## AgHg2AsBr2 (I-42d)
r²SCAN results
density: 6.66 g/cm³
energy above competing phases: 20 meV/atom
cohesive energy: 1.90 eV/atom

## CrLuC2 (P6_3/mmc, hexagonal)
r²SCAN results
density: 9.27 g/cm³
energy above competing phases: 6 meV/atom
cohesive energy: 6.09 eV/atom
states at Fermi level: 0.36 per eV per atom

## V3SbS6 (Cm, monoclinic)
r²SCAN results
density: 4.09 g/cm³
energy above competing phases: 120 meV/atom
cohesive energy: 4.32 eV/atom

## Cr2Cs2O7 (C2/m, monoclinic)
r²SCAN results
density: 3.68 g/cm³
energy above competing phases: 32 meV/atom
cohesive energy: 4.58 eV/atom

## TiSe2 (P63/mmc)
HSE06+D3 results
density: 5.48 g/cm³
energy above competing phases: 132 meV/atom
measured: TiSe2 (hexagonal, P-3m1): density = 5.26 g/cm³

## titanium monoselenide (P-6m2, hexagonal)
r²SCAN results
density: 6.16 g/cm³
energy above competing phases: -21 meV/atom
cohesive energy: 4.89 eV/atom
states at Fermi level: 0.17 per eV per atom

## CuLa3Cl3 (Pm-3m, cubic)
r2SCAN+rVV10 results
density: 4.79 g/cm³
cohesive energy: 4.65 eV/atom
states at Fermi level: 0.902 per eV per atom

## Ba2NI (P6_3/mmc, hexagonal)
r2SCAN+rVV10 results
density: 5.64 g/cm³
energy above competing phases: -30 meV/atom
cohesive energy: 3.99 eV/atom

## ScSbF6 (R-3, rhombohedral)
r²SCAN results
density: 3.45 g/cm³
cohesive energy: 4.75 eV/atom

## LiHg(BF4)F2 (P1)
r²SCAN results
density: 4.29 g/cm³
cohesive energy: 4.11 eV/atom

## wurtzite ammonium fluoride
optB86b-vdW results
density: 1.00 g/cm³
energy above competing phases: -26 meV/atom
measured: density = 1.015 g/cm³ (hexagonal)

## titanyl sulfate (P4/n, tetragonal)
r2SCAN+D4 results
density: 3.41 g/cm³
energy above competing phases: 34 meV/atom
measured: TiO(SO4) (orthorhombic, Pmn21): density = 2.96 g/cm³